DFT results

* NiIr₂Ge₆(0 3 1) surface (Immm): learned potential, on a structure that it relaxed and DFT didn't adsorption energy of CO predicted by a machine-learned interatomic potential on its own optimized structure, with no DFT optimization -0.95 eV
* Sc2Ru3RhAl4 (Amm2), (001) surface: learned potential, on a structure that it relaxed and DFT didn't adsorption energy of CO predicted by a machine-learned interatomic potential on its own optimized structure, with no DFT optimization -0.46 eV
* RuIr₂Al₂Si(1 1 0) surface (P4mm): learned potential, on a structure that it relaxed and DFT didn't adsorption energy of CO predicted by a machine-learned interatomic potential on its own optimized structure, with no DFT optimization -1.96 eV